{"formula": "gaseous SnMe3(OH)", "case": "name: hydroxotrimethyltin", "xc": "G0W0@ωB97X-D3(BJ)//ωB97X-D3(BJ)", "remark": "not checked against measurements", "EB of occupied level 2 (numbered from the HOMO, degenerate levels grouped) [eV]": 10.4, "EB of occupied level 3 (numbered from the HOMO, degenerate levels grouped) [eV]": 11.4, "EB of occupied level 4 (numbered from the HOMO, degenerate levels grouped) [eV]": 14.0, "EB of occupied level 5 (numbered from the HOMO, degenerate levels grouped) [eV]": 14.1, "EB of occupied level 6 (numbered from the HOMO, degenerate levels grouped) [eV]": 14.3, "EB of occupied level 7 (numbered from the HOMO, degenerate levels grouped) [eV]": 14.6}
{"formula": "gaseous BeF2", "case": "name: beryllium difluoride", "xc": "G0W0@ωB97X-D3(BJ)//ωB97X-D3(BJ)", "remark": "not checked against measurements", "EB of occupied level 2 (numbered from the HOMO, degenerate levels grouped) [eV]": 16.2, "EB of occupied level 3 (numbered from the HOMO, degenerate levels grouped) [eV]": 17.3, "EB of occupied level 4 (numbered from the HOMO, degenerate levels grouped) [eV]": 37.2}
{"formula": "gaseous SnMe3(CF3)", "case": "name: trimethyl(trifluoromethyl)tin", "xc": "G0W0@ωB97X-D3(BJ)//ωB97X-D3(BJ)", "remark": "not checked against measurements", "EB of occupied level 2 (numbered from the HOMO, degenerate levels grouped) [eV]": 10.8, "EB of occupied level 3 (numbered from the HOMO, degenerate levels grouped) [eV]": 14.3, "EB of occupied level 4 (numbered from the HOMO, degenerate levels grouped) [eV]": 14.4, "EB of occupied level 5 (numbered from the HOMO, degenerate levels grouped) [eV]": 14.4, "EB of occupied level 6 (numbered from the HOMO, degenerate levels grouped) [eV]": 14.6, "EB of occupied level 7 (numbered from the HOMO, degenerate levels grouped) [eV]": 14.6}
{"formula": "gaseous LiCp", "case": "name: (cyclopentadienyl)lithium", "xc": "G0W0@ωB97X-D3(BJ)//ωB97X-D3(BJ)", "remark": "not checked against measurements", "EB of occupied level 2 (numbered from the HOMO, degenerate levels grouped) [eV]": 12.4, "EB of occupied level 3 (numbered from the HOMO, degenerate levels grouped) [eV]": 12.4, "EB of occupied level 4 (numbered from the HOMO, degenerate levels grouped) [eV]": 13.1, "EB of occupied level 5 (numbered from the HOMO, degenerate levels grouped) [eV]": 16.9, "EB of occupied level 6 (numbered from the HOMO, degenerate levels grouped) [eV]": 17.3, "EB of occupied level 7 (numbered from the HOMO, degenerate levels grouped) [eV]": 21.7}